Simulation summary

Formula & System & Theory & Remark & Harmonic frequency [cm^-1] \\
\hline
amorphous SiO2 with 4.1 OH per nm² & band of the O-H stretch of hydrogen-bonded OH bonded to Si (the 3rd highest in wavenumber of 3 such; one mode per cell) at the reacting site before the step O-H* + (O)2Hf(NEtMe)2* → (O)3Hf(NEtMe)* + HNEtMe (earlier: Hf(NEtMe)4 binds at O-H and loses NEtMe as HNEtMe, then the grafted group loses NEtMe as HNEtMe to another O-H), 1.5 nm² cell & rev-vdW-DF2 & such values missed their lab check in r2SCAN+rVV10; one small patch, and a learned potential made the glass & 3278 \\